crystal, space group, system, method, result
Au₂Sn₄Sr₃, No. 12, -, SOGGA, formation energy from the elements -0.67 eV atom⁻¹
beta-Mg₂O₄Si, -, "point defect Bi(Si), 1/4 substitution", r2SCAN-L, total spin magnetic moment of the cell 1 Bohr magnetons; highest spin moment of any atom 0.239 Bohr magnetons
(100) CaN₂Ti surface, No. 59, d_slab = 9.0 Å, HSE, γ_surf 1.31 J m-2
Bi₂Sb₄Se₄Te₅, No. 1, "point defect Vac(Sb)[0] (site 2 of 4), supercell of 30 atoms", HSE06+D3(BJ), computed largest gap near E_F 0.505 eV; computed E_gap (HOMO-LUMO) 0.000 eV
Co2AuSn4, R-3m, "(10-11) surface, 10.7 Å film", GGA-PBEsol, workfunction 4.39 eV
(100) LaRh₂Ti₂ surface, No. 139, d_slab = 8.5 Å, TM, density of states within about 0.2 eV of the Fermi energy 1.348 states/eV per atom
wurtzstannite Cu₂GeMnS₄, -, "point defect Vac(Ge)[0], supercell of 32 atoms", vdW-DF, total spin magnetic moment of the cell 16 Bohr magnetons; highest spin moment of any atom 4.067 Bohr magnetons
CaIrSr₂, No. 62, "point defect Vac(Ca)[0], supercell of 32 atoms", r²SCAN, density of states within about 0.4 eV of the Fermi energy 0.489 states/eV per atom